Simulation summary

r2SCAN+rVV10 run on KNa₂AuS₂ (Pnnm) finished: electric field gradient Vzz at Au = -56.0 ×10²¹ V/m², EFG asymmetry (Au) = 0.01, absolute value of the nuclear quadrupole coupling constant of gold = 740 MHz, frequency of the uppermost Au NQR line = 370 MHz
DFT (r2SCAN) run on TiFeCo₂Ir₂Ga₂ (P4̄m2) finished: electric field gradient Vzz at Fe = 0.12 ×10²¹ V/m², EFG asymmetry (Co) = 0.25
DFT (r2SCAN) run on Mg3Rh2PtZn3 (P-62m) finished: electric field gradient Vzz at Pt = -17.8 ×10²¹ V/m², EFG asymmetry (Pt) = 0.00
r2SCAN+U run on BaCo(SO₄)₂ (P1̄), calculated at 300 K finished: lattice thermal conductivity along the a axis = 1.5 W m⁻¹ K⁻¹, LTC along the b-axis = 1.5 W m⁻¹ K⁻¹, LTC along the c-axis = 1.2 W m⁻¹ K⁻¹